Computed values

rev-vdW-DF2 run on reaction 4 Ir(acac)3(g) + 5 SiHCl3(g) + 23 H2(g) → Ir4Si5(s) + 12 CH3CHCH2(g) + 12 CH2CO(g) + 15 HCl(g) + 12 H2O(g), acac: acetylacetonate (remark: this method missed its lab check, putting depositions too far uphill) finished: ΔE_rxn (electronic) = 16.49 eV, ΔG at 200 °C with each gas at 1 bar = -1.11 eV, ΔG at 300 °C with each gas at 1 bar = -4.94 eV, ΔG at 400 °C with each gas at 1 bar = -8.67 eV
rev-vdW-DF2 run on the reaction 2 Co(acac)3(g) + 9 Al(CH3)3(g) → Co2Al9(s) + 1/2 CH3CHCH2(g) + 27/2 C2H4(g) + 12 CO(g) + 33/2 CH4(g), acac: acetylacetonate (remark: this method missed its lab check, putting depositions too far uphill) finished: ΔE_rxn (electronic) = 12.52 eV, ΔG at 200 °C with each gas at 1 bar = -8.68 eV, ΔG at 300 °C with each gas at 1 bar = -12.75 eV, ΔG at 400 °C with each gas at 1 bar = -16.73 eV
rev-vdW-DF2 run on the reaction TaCp(CO)4(g) + Si2H6(g) → TaSi2(s) + 5/2 C2H4(g) + 4 CO(g) + 1/2 H2(g) (remark: this method missed its lab check, putting depositions too far uphill) finished: ΔE_rxn (electronic) = 2.01 eV, ΔG at 200 °C with each gas at 1 bar = -1.34 eV, ΔG at 300 °C with each gas at 1 bar = -2.04 eV, ΔG at 400 °C with each gas at 1 bar = -2.73 eV
rev-vdW-DF2 run on reaction MoO2I2(g) + H2O(g) → Mo(s) + 3/2 O2(g) + 2 HI(g) (remark: this method missed its lab check, putting depositions too far uphill) finished: ΔE_rxn (electronic) = 7.85 eV, ΔG at 200 °C with each gas at 1 bar = 6.70 eV, ΔG at 300 °C with each gas at 1 bar = 6.52 eV, ΔG at 400 °C with each gas at 1 bar = 6.33 eV
rev-vdW-DF2 run on the reaction Ru(Me-amd)2(CO)2(g) + 4 NH3(g) → Ru(s) + 8 HCN(g) + 2 CO(g) + 11 H2(g), Me-amd: N,N'-dimethylacetamidinate (remark: this method missed its lab check, putting depositions too far uphill) finished: ΔE_rxn (electronic) = 18.04 eV, ΔG at 200 °C with each gas at 1 bar = 4.74 eV, ΔG at 300 °C with each gas at 1 bar = 2.57 eV, ΔG at 400 °C with each gas at 1 bar = 0.39 eV
optB88-vdW//rev-vdW-DF2 run on the reaction Sc(MeCp)3(g) + 3 [Al(CH3)2Cl]2(g) → Al3Sc(s) + 3 Al(CH3)Cl2(g) + 9/2 cyclo[C(CH2)CHCHCHCH](g) + 21/2 H2(g) (remark: this method missed its lab check, putting depositions too far uphill) finished: ΔE_rxn (electronic) = 16.10 eV, ΔG at 200 °C with each gas at 1 bar = 5.78 eV, ΔG at 300 °C with each gas at 1 bar = 4.07 eV, ΔG at 400 °C with each gas at 1 bar = 2.36 eV
r²SCAN+rVV10//rev-vdW-DF2 run on reaction Si2H6(g) → 2 Si(s) + 3 H2(g) (remark: not checked against measurements) finished: ΔE_rxn (electronic) = -0.48 eV, ΔG at 200 °C with each gas at 1 bar = -1.46 eV, ΔG at 300 °C with each gas at 1 bar = -1.64 eV, ΔG at 400 °C with each gas at 1 bar = -1.82 eV
r²SCAN+rVV10//rev-vdW-DF2 run on reaction TaI5(g) + 14 AlH(CH3)2(g) → Al3Ta(s) + 15/2 Al(CH3)3(g) + 2 Al(CH3)2I(g) + 3/2 Al(CH3)I2(g) + 7 H2(g) (remark: this method missed its lab check, putting depositions too far uphill) finished: ΔE_rxn (electronic) = -10.29 eV, ΔG at 200 °C with each gas at 1 bar = -10.54 eV, ΔG at 300 °C with each gas at 1 bar = -10.65 eV, ΔG at 400 °C with each gas at 1 bar = -10.77 eV
optB88-vdW//rev-vdW-DF2 run on the reaction Rh(MeCp)(chd)(g) + 24 HCOOH(g) → Rh(s) + 36 CO(g) + 39/2 H2(g) + 12 H2O(g), chd: 1,3-cyclohexadiene (remark: this method missed its lab check, putting depositions too far uphill) finished: ΔE_rxn (electronic) = 35.91 eV, ΔG at 200 °C with each gas at 1 bar = 1.05 eV, ΔG at 300 °C with each gas at 1 bar = -4.97 eV, ΔG at 400 °C with each gas at 1 bar = -11.00 eV
r²SCAN+rVV10//rev-vdW-DF2 run on reaction Co(iPr-amd)2(g) + 2 SiH3N(CH3)2(g) → CoSi2(s) + 2 HN(CH3)2(g) + 2 CH3CCH(g) + 4 CH3CN(g) + C2H4(g) + 7 H2(g), iPr-amd: N,N'-diisopropylacetamidinate (remark: this method missed its lab check, putting depositions too far uphill) finished: ΔE_rxn (electronic) = 10.88 eV, ΔG at 200 °C with each gas at 1 bar = 0.20 eV, ΔG at 300 °C with each gas at 1 bar = -1.69 eV, ΔG at 400 °C with each gas at 1 bar = -3.58 eV
rev-vdW-DF2 run on the reaction 14/3 Rh(s) + B2H6(g) → 2/3 Rh7B3(s) + 3 H2(g) (remark: not checked against measurements) finished: ΔE_rxn (electronic) = -1.69 eV, ΔG at 200 °C with each gas at 1 bar = -3.19 eV, ΔG at 300 °C with each gas at 1 bar = -3.42 eV, ΔG at 400 °C with each gas at 1 bar = -3.66 eV
r²SCAN+rVV10//rev-vdW-DF2 run on net reaction IrH(PF₃)₄ + 1/8 (CH₃)₃CNH₂ → Ir + 4 PF₃ + 1/2 CH₄ + 1/8 NH₃ (solid Ir, all other species gaseous) (remark: this method missed its lab check, putting depositions too far uphill) finished: ΔE_rxn (electronic) = 2.68 eV, ΔG at 200 °C with each gas at 1 bar = -0.19 eV, ΔG at 300 °C with each gas at 1 bar = -0.74 eV, ΔG at 400 °C with each gas at 1 bar = -1.27 eV
RPBE//rev-vdW-DF2 run on reaction Ti(C6H6)2(g) + 2 SiH3CH3(g) → TiSi2(s) + 7/3 C6H6(g) + 5 H2(g) (remark: this method missed its lab check, putting depositions too far uphill) finished: ΔE_rxn (electronic) = -0.33 eV, ΔG at 200 °C with each gas at 1 bar = -2.93 eV, ΔG at 300 °C with each gas at 1 bar = -3.38 eV, ΔG at 400 °C with each gas at 1 bar = -3.84 eV
rev-vdW-DF2 run on reaction 5 TaF5(g) + 37/4 SiCl4(g) + 37/2 H2(g) → Ta5Si3(s) + 25/4 SiF4(g) + 37 HCl(g) (remark: this method missed its lab check, putting depositions too far uphill) finished: ΔE_rxn (electronic) = 18.23 eV, ΔG at 200 °C with each gas at 1 bar = 11.02 eV, ΔG at 300 °C with each gas at 1 bar = 9.47 eV, ΔG at 400 °C with each gas at 1 bar = 7.95 eV
RPBE//rev-vdW-DF2 run on reaction WOF4(g) + 5 SiH4(g) → WSi2(s) + 2 SiF2(g) + SiO(g) + 10 H2(g) (remark: this method missed its lab check, putting depositions too far uphill) finished: ΔE_rxn (electronic) = 0.73 eV, ΔG at 200 °C with each gas at 1 bar = -3.64 eV, ΔG at 300 °C with each gas at 1 bar = -4.46 eV, ΔG at 400 °C with each gas at 1 bar = -5.31 eV
rev-vdW-DF2 run on reaction 1/2 [RhCl(CO)2]2(g) + 1/2 [AlCl3]2(g) + 2 H2(g) → RhAl(s) + 2 CO(g) + 4 HCl(g) (remark: this method missed its lab check, putting depositions too far uphill) finished: ΔE_rxn (electronic) = 3.09 eV, ΔG at 200 °C with each gas at 1 bar = 0.92 eV, ΔG at 300 °C with each gas at 1 bar = 0.50 eV, ΔG at 400 °C with each gas at 1 bar = 0.08 eV
r²SCAN+rVV10//rev-vdW-DF2 run on reaction Ni(CH2CHCH2)Cp(g) + SiH2Cl2(g) → NiSi(s) + 8/5 CpH(g) + 1/5 H2(g) + 2 HCl(g) (remark: this method missed its lab check, putting depositions too far uphill) finished: ΔE_rxn (electronic) = 0.43 eV, ΔG at 200 °C with each gas at 1 bar = -0.73 eV, ΔG at 300 °C with each gas at 1 bar = -0.95 eV, ΔG at 400 °C with each gas at 1 bar = -1.17 eV
RPBE//rev-vdW-DF2 run on reaction NiCp2(g) + 4 SiH3Cl(g) → NiSi2(s) + 2 CpH(g) + 2 SiCl2(g) + 5 H2(g) (remark: this method missed its lab check, putting depositions too far uphill) finished: ΔE_rxn (electronic) = 0.66 eV, ΔG at 200 °C with each gas at 1 bar = -1.77 eV, ΔG at 300 °C with each gas at 1 bar = -2.24 eV, ΔG at 400 °C with each gas at 1 bar = -2.71 eV
rev-vdW-DF2 run on the reaction 3 Rh(Me-amd)(CO)2(g) + 8 SiH3Cl(g) → Rh3Si4(s) + 3 CH3NCCH2(g) + 4 SiCl2(g) + 3 HCN(g) + 6 CO(g) + 33/2 H2(g), Me-amd: N,N'-dimethylacetamidinate (remark: this method missed its lab check, putting depositions too far uphill) finished: ΔE_rxn (electronic) = 13.59 eV, ΔG at 200 °C with each gas at 1 bar = -2.12 eV, ΔG at 300 °C with each gas at 1 bar = -4.91 eV, ΔG at 400 °C with each gas at 1 bar = -7.72 eV
r²SCAN+rVV10//rev-vdW-DF2 run on reaction 3 Ir(CH2CHCH2)(CO)3(g) + SiH2Cl2(g) → Ir3Si(s) + 3/2 CH3CHCH2(g) + 3/2 CH2CCH2(g) + 9 CO(g) + 2 HCl(g) (remark: this method missed its lab check, putting depositions too far uphill) finished: ΔE_rxn (electronic) = 7.41 eV, ΔG at 200 °C with each gas at 1 bar = 0.00 eV, ΔG at 300 °C with each gas at 1 bar = -1.41 eV, ΔG at 400 °C with each gas at 1 bar = -2.79 eV
optB88-vdW//rev-vdW-DF2 run on reaction 5 Al(N(CH3)2)3(g) + Ti(N(CH3)2)2Cl2(g) → Al3Ti(s) + 2 AlCl(g) + 17 CH3NCH2(g) + 17/2 H2(g) (remark: this method missed its lab check, putting depositions too far uphill) finished: ΔE_rxn (electronic) = 27.73 eV, ΔG at 200 °C with each gas at 1 bar = 9.35 eV, ΔG at 300 °C with each gas at 1 bar = 6.16 eV, ΔG at 400 °C with each gas at 1 bar = 2.96 eV
rev-vdW-DF2 run on reaction 11 Al3Ti(s) + Ti(C6H6)2(g) → 12 TiC(s) + 33 Al(s) + 6 H2(g) (remark: this method missed its lab check, putting depositions too far uphill) finished: ΔE_rxn (electronic) = -5.43 eV, ΔG at 200 °C with each gas at 1 bar = -10.29 eV, ΔG at 300 °C with each gas at 1 bar = -10.97 eV, ΔG at 400 °C with each gas at 1 bar = -11.66 eV
optB88-vdW//rev-vdW-DF2 run on reaction 9/4 RhSi(s) + SiH3Cl(g) → 3/4 Rh3Si4(s) + 1/4 SiCl4(g) + 3/2 H2(g) (remark: not checked against measurements) finished: ΔE_rxn (electronic) = -0.14 eV, ΔG at 200 °C with each gas at 1 bar = -0.47 eV, ΔG at 300 °C with each gas at 1 bar = -0.52 eV, ΔG at 400 °C with each gas at 1 bar = -0.59 eV
r²SCAN+rVV10//rev-vdW-DF2 run on reaction Ir(acac)3(g) + SiH2Cl2(g) → IrSi(s) + 3/2 CH3CHCH2(g) + 3 CH2CO(g) + 3/2 C2H4(g) + 3/2 CO2(g) + 2 HCl(g), acac: acetylacetonate (remark: this method missed its lab check, putting depositions too far uphill) finished: ΔE_rxn (electronic) = 5.75 eV, ΔG at 200 °C with each gas at 1 bar = -0.74 eV, ΔG at 300 °C with each gas at 1 bar = -1.95 eV, ΔG at 400 °C with each gas at 1 bar = -3.15 eV
RPBE//rev-vdW-DF2 run on reaction 2 TiAl(s) + H2(g) → TiAl2(s) + TiH2(s) (remark: not checked against measurements) finished: ΔE_rxn (electronic) = -0.86 eV, ΔG at 200 °C with each gas at 1 bar = -0.08 eV, ΔG at 300 °C with each gas at 1 bar = 0.07 eV, ΔG at 400 °C with each gas at 1 bar = 0.22 eV
optB88-vdW//rev-vdW-DF2 run on reaction Al(CH3CH(CH2)CH3)3(g) + CoH(PF3)4(g) → CoAl(s) + 3 CH3C(CH2)CH3(g) + 4 PF3(g) + 2 H2(g) (remark: this method missed its lab check, putting depositions too far uphill) finished: ΔE_rxn (electronic) = 3.04 eV, ΔG at 200 °C with each gas at 1 bar = -2.70 eV, ΔG at 300 °C with each gas at 1 bar = -3.75 eV, ΔG at 400 °C with each gas at 1 bar = -4.79 eV
optB88-vdW//rev-vdW-DF2 run on the reaction 2 RuCp2(g) + 6 SiH3Cl(g) → Ru2Si3(s) + 3 SiCl2(g) + 10 C2H2(g) + 9 H2(g) (remark: this method missed its lab check, putting depositions too far uphill) finished: ΔE_rxn (electronic) = 21.19 eV, ΔG at 200 °C with each gas at 1 bar = 9.91 eV, ΔG at 300 °C with each gas at 1 bar = 7.83 eV, ΔG at 400 °C with each gas at 1 bar = 5.72 eV
RPBE//rev-vdW-DF2 run on reaction MoOCl4(g) + 2 SiCl4(g) + 7 H2(g) → MoSi2(s) + 12 HCl(g) + H2O(g) (remark: this method missed its lab check, putting depositions too far uphill) finished: ΔE_rxn (electronic) = 4.78 eV, ΔG at 200 °C with each gas at 1 bar = 2.60 eV, ΔG at 300 °C with each gas at 1 bar = 2.10 eV, ΔG at 400 °C with each gas at 1 bar = 1.62 eV
optB88-vdW//rev-vdW-DF2 run on reaction Ni(Me-amd)2(g) → Ni(s) + 2 CH3NC(CH3)NCH2(g) + H2(g), Me-amd: N,N'-dimethylacetamidinate (remark: this method missed its lab check, putting depositions too far uphill) finished: ΔE_rxn (electronic) = 1.84 eV, ΔG at 200 °C with each gas at 1 bar = 0.13 eV, ΔG at 300 °C with each gas at 1 bar = -0.17 eV, ΔG at 400 °C with each gas at 1 bar = -0.46 eV
rev-vdW-DF2 run on reaction 3 Mo(PF3)6(g) + SiH3N(CH3)2(g) → Mo3Si(s) + 18 PF3(g) + CH3NCH2(g) + 2 H2(g) (remark: this method missed its lab check, putting depositions too far uphill) finished: ΔE_rxn (electronic) = 9.21 eV, ΔG at 200 °C with each gas at 1 bar = -5.33 eV, ΔG at 300 °C with each gas at 1 bar = -8.04 eV, ΔG at 400 °C with each gas at 1 bar = -10.71 eV
rev-vdW-DF2 run on reaction Ir(CH2CHCH2)3(g) + 1/2 [Al(N(CH3)2)3]2(g) → IrAl(s) + 3 CH3CHCH2(g) + 3 HCN(g) + 3 CH4(g) (remark: this method missed its lab check, putting depositions too far uphill) finished: ΔE_rxn (electronic) = 1.49 eV, ΔG at 200 °C with each gas at 1 bar = -4.94 eV, ΔG at 300 °C with each gas at 1 bar = -6.15 eV, ΔG at 400 °C with each gas at 1 bar = -7.35 eV
rev-vdW-DF2 run on reaction 1/2 [RuF5]2(g) + 3/4 Si3H8(g) → RuSi(s) + 5/4 SiF4(g) + 3 H2(g) (remark: this method missed its lab check, putting depositions too far uphill) finished: ΔE_rxn (electronic) = -11.42 eV, ΔG at 200 °C with each gas at 1 bar = -12.98 eV, ΔG at 300 °C with each gas at 1 bar = -13.28 eV, ΔG at 400 °C with each gas at 1 bar = -13.58 eV